Formula & Space group & System & Theory & Remark & Result \\
\hline
In-Ga-Zn oxide (amorphous, 4:2:3 metal atomic ratio) & - & In atom (with a share of the trapped electrons; neighbours O at 2.08, 2.10, 2.11 and 2.20 Å; nearest metal In at 2.86 Å; 2.07 Å from the defect) at an O vacancy (charge 0; the missing O was bonded to 2 In and 1 Zn; nearest metals In at 1.8 Å, Zn at 2.0 Å, In at 2.1 Å, In at 3.5 Å and Ga at 3.5 Å) & r²SCAN & not checked against measurements; a learned potential made the glass; with the core hole its sign may differ & initial-state ΔBE(In 1s) vs. the In mean in the defect-free film 0.24 eV; change in the atom's initial-state In 1s binding energy on introducing the defect 0.43 eV \\
reaction IrCl(CO)3* → Ir(CO)3* + Cl* on Si-terminated IrSi(011) (axes b < a < c) precovered with 7.6 CH3 per nm² & - & 1.57 nm² cell & RPBE//rev-vdW-DF2 & an adsorbed state may be short-lived; the saddle has no imaginary mode on a rigid slab; the surface itself rearranges; the layer rearranges into a higher form than its reference, and a lower one may exist; the reactant is unbound in this method, so this means little & E_a from the adsorbed reactant 3.18 eV \\
monoclinic HfO2 & P21/c & Ta_Hf-Sr_Hf pair, charge 0, spin 1/2, about C1 symmetry, nucleus: Ta with 7 O at 1.86 to 2.23 Å, part of the defect, 3.87 Å from the atom with the most spin & HSE & transition-metal guests' couplings missed their lab check; the PAW potential made test molecules' isotropic parts too large; the isotropic part lacks core polarization; in a test radical the isotropic part was over 25% off the all-electron value & smallest-magnitude principal value of the ¹⁸¹Ta hyperfine coupling tensor -0.13 MHz; principal ¹⁸¹Ta HFCC (second largest in magnitude) -0.45 MHz; ¹⁸¹Ta hyperfine tensor principal value of largest magnitude -0.49 MHz \\
an extra Zn atom in amorphous Ti47N33O20 & - & relaxed from the largest voids, mean over sites & PBEsol on r2SCAN geometries & the same calculation in r2SCAN missed its lab check; a learned potential made the glass; the glass settled further at some sites; single hops understate the barrier to diffusion & min E_m (single hop) 1.10 eV; insertion energy at the transition state of the easiest hop, with respect to bulk Zn 2.24 eV \\
baddeleyite (ZrO2) & - & Cr_Zr, charge -2, spin 2, about C1 symmetry, nucleus: O with 1 Cr at 2.12 Å and 3 Zr at 2.14 to 2.25 Å, 2.12 Å from the atom with the most spin & r2SCAN on HSE06 geometries & - & eQV_zz/h at the ¹⁷O nucleus -1.05 MHz; integrated spin magnetization in the atom's Voronoi volume 0.024 electrons \\
clean Rh(111) surface & - & gain peak (mostly the wag of NH2 bonded to N and Rh) in the infrared difference spectrum (after less before, reacting groups only, field normal to the surface, 20 cm-1 line width) of the step N2H4 → NHNH2* + H* (N2H4 dissociates at a bond to H), 1.0 nm² cell & r2SCAN+rVV10 & such values missed their lab check in r2SCAN+rVV10; the product may have lower forms & harmonic frequency 1048 cm-1 \\
β-Si3N4 & - & Va_N-Hf_Si pair, on the N site with 3 Si neighbours at a mean 1.74 Å, net spin 0 μB at charge -1 and 1 μB at charge -2, in a metastable form at charge -1 & HISS & such barriers missed their lab check, and real ones can be far lower & classical e⁻ capture barrier (CCD curve crossing, q_initial = -1) 0.23 eV; Marcus barrier for electron capture in charge state -1 0.21 eV \\
α-Al2O3 & R-3c & H_i-Zn_Al pair, net spin 2 μB at charge +2 and 1 μB at charge +1 & HSE06 + one-dimensional multiphonon theory & it has rearranged away from the named sites; one vibration describes it poorly; such values missed their lab check badly, and real capture can be far faster & hole capture cross section by direct multiphonon emission at 300 K for the defect in charge state +1 1.4e-21 cm²; hole capture cross section by direct multiphonon emission at 450 K for the defect in charge state +1 3.5e-20 cm²; C_p (300 K, direct multiphonon capture, defect charge q = +1 before capture) 1.1e-14 cm³/s; activation energy of the hole capture cross section near 300 K for charge state +1 0.23 eV \\
t-phase ZrO2 (P42/nmc) with 12.5% Pr (cation-site basis) and 3.12% compensating O vacancies (O-site basis) & - & stress-free, one quasi-random Zr28Pr4O62 cell & HSE06 on r2SCAN+rVV10 geometries & the same calculation in r2SCAN+rVV10 missed its lab check; the polar phase is strongly distorted & energy difference from the polar Pca2_1 phase, E − E(Pca2_1) -22.8 meV per formula unit \\
single-layer WSe2 with an amorphous HfO2 overlayer & - & O atom (bonded to 2 Hf at 1.97 to 1.98 Å with an angle of 106°; 3.4 Å from the defect's centre; 1.9 Å into the amorphous HfO2 from the interface) at an O vacancy with added F (charge +1; 0.5 Å into the amorphous HfO2 from the interface) in a stack & HSE06 ΔSCF on HSE06+D3(BJ) geometries & atoms' shifts narrowly missed their lab check; one small model of the interface; includes a wider rearrangement of the stack; atoms move off their sites & O 1s binding energy shift relative to the average inside the defect-free amorphous HfO2 -0.84 eV \\
clean Mo(110) surface & - & band of the twist of CH2 bonded to C and Ru (mixed with the rock of CH2 bonded to C and Ru; the lower in wavenumber of 2 such; one mode per cell) at the reacting site after the step Ru(dmbd)(CO)3 → Ru(dmbd)(CO)2* + CO* (dmbd = 2,3-dimethylbutadiene), 1.1 nm² cell & rev-vdW-DF2 & not checked against measurements; the product may have lower forms & out-of-plane IR intensity per cell 0.4 km/mol \\
the reaction AlH(CH3)2* → Al(CH3)2* + H* on Al-terminated RuAl(100) precovered with 1.9 dmbd per nm² & - & 1.61 nm² cell, dmbd: 2,3-dimethylbutadiene & harmonic transition-state theory on RPBE//rev-vdW-DF2 & - & log10 of the rate constant of the forward reaction in s⁻¹ at 200 °C 0.2; log10 of the rate constant of the forward reaction in s⁻¹ at 300 °C 2.6; log10 of the rate constant of the forward reaction in s⁻¹ at 400 °C 4.2; log10 of the reactive sticking probability at 300 °C, assuming no blocking by the layer -10.9 \\
trigonal Pt2Al3 & P-3m1 & off-center N on the Pt site & r²SCAN & not checked against measurements; a lower pair with a displaced host atom isn't counted & ΔE_f relative to the most stable N site (Pt-rich limit set by E_f = 0 for a native defect) 0.60 eV \\
extra O atom at an interstitial site near the amorphous Al2O3/amorphous SiO2 interface & - & 5.6 Å into the amorphous SiO2 from interface 1, bonded to 1 O + 1 Si at charge +1, bonded to 2 Si at charge -2 & HSE & one site in one model; not converged with the cell's size; this method missed its lab check & effective correlation energy U for defect charge q = 0 3.62 eV; effective correlation energy U for defect charge q = -1 -0.78 eV \\
sodium substituting for zinc at the 180-degree domain wall on (21-30) in wurtzite ZnO & - & an IDB* with a kink every 2½ cells, whose step moves those kinks, charge -1, one defect per 89 Å² of wall & HSE06 on r2SCAN+rVV10 geometries & not checked against measurements & energy barrier for moving the defect-free domain wall over the same wall area 0.486 eV \\
aqueous cleavage of the Ge-Ge bond of Ge(OGeH3)3-GeH3 (a cluster model of germanium under its native oxide) by F⁻ & - & 3 further explicit waters, etchant at 1 mol/L, associative path & PBE0-D3(BJ)/SMD//B3LYP-D4 & this method missed its lab check; no saddle was found, so a constrained structure stands in for it & Gibbs free energy ΔG at 25 °C of the second transition state, in which the Ge–Ge bond breaks, referenced to infinitely separated reactants 140.4 kJ mol⁻¹ \\
Ru interstitial in hydrogenated amorphous silicon carbonitride (a-SiCN:H, 21 at.% H) & - & charge 0, mean over cells' lowest sites & r²SCAN & not checked against measurements; the glass is a bond-switching model; charge or spin leaves the guest in some cells; an electronic state is unsure; the guest binds to a flaw of the glass in some cells; the glass settled further in some cells & solution energy with respect to elemental bulk Ru 0.11 eV \\
diamond cubic Si & - & Zn_Si-Ge_Si pair, net spin 2 μB at charge 0 and 1 μB at charge -1 & r²SCAN & the spin is unsure; depends on the cell's size; such energies were too low in their lab check & vertical transition energy for radiative electron capture, initial charge state 0 0.53 eV; vertical defect-to-conduction-band transition energy, initial charge -1 0.62 eV; vertical PL energy, valence band hole captured by the defect at q = -1 0.16 eV; vertical valence-band-to-defect transition energy, initial charge 0 0.25 eV \\
α-quartz SiO2 & - & Va_Si-Zr_Si pair, net spin 0 μB at charge -2 and 1 μB at charge -3, in a metastable form at charge -2 & r²SCAN & it has rearranged away from the named sites; the same atoms are lower as another defect; a lower electronic state was found; one charge is never the lowest (negative U); an unsure charge correction; one vibration describes it poorly; such values missed their lab check & Huang–Rhys factor in charge state -2, starting from the geometry of charge state -3 32; effective vibrational quantum ħΩ at charge -2 along the generalized coordinate Q between charge states -2 and -3 43 meV; Huang–Rhys factor in charge state -3, starting from the geometry of charge state -2 270; effective vibrational quantum ħΩ at charge -3 along the generalized coordinate Q between charge states -2 and -3 15 meV \\
interstitial H in a non-crystalline In-Ga-Zn mixed oxide (In:Ga:Zn = 1:2:1 by moles of metal) & - & 171-atom sample no. 8, Fermi level at the conduction band minimum, against ½H2 & DD-PBE0 & a learned potential made the glass; the activation energy is too high, to judge by measurements & E_f + E_m (lowest formation energy, long-range migration barrier), q = +1 0.86 eV \\
perovskite GdScO3 & - & (110) film at -2% biaxial strain, space group Pnma & DD-PBE0 on r2SCAN+rVV10 geometries & not checked against measurements; 4f levels left out & calculated E_g 6.5 eV \\
the reactant complex of the gas-phase ligand exchange ScBr3 + BCl3 → ScBr2Cl + BBrCl2 & - & singlet & PW6B95-D3(BJ)//ωB97X-D3(BJ) & not checked against measurements & ΔH(298 K) relative to separated reactants -53.9 kJ mol⁻¹ \\
Ni substitution for Ru at the coincidence-lattice interface between RuAl(110) and O-terminated α-quartz SiO2(0001) & - & substituting on the most open Ru site, one solute atom per 1.26 nm², matched at 10:6 surface cells, rotated by 0°, SiO2 strained by 1.1% and -1% & r²SCAN & not checked against measurements; an idealized interface, with no sites tried inside the SiO2; the partner has distorted; the host has moments that may be an artifact; the interface was relaxed in a higher electronic state & bulk-to-segregation-site energy difference for the solute, substitutional in bulk RuAl as reference (negative = exothermic segregation) -0.54 eV \\
wurtzite GaN & P63mc & Ge_Ga-Fe_Ga pair, charge 0, spin 2, about C1 symmetry, nucleus: Ga with 4 N at 1.92 to 1.96 Å, 3.15 Å from the atom with the most spin, the lower in isotropic coupling's size of 2 such & HSE & - & ⁶⁹Ga quadrupole coupling constant -9.13 MHz; η 0.29; integrated spin magnetization in the atom's Voronoi volume 0.008 electrons; atomic s spin population ρ_s (PAW sphere) 0.002 electrons; p-projected spin magnetization within the atom's PAW sphere 0.003 electrons; d-projected spin magnetization within the atom's PAW sphere 0.003 electrons \\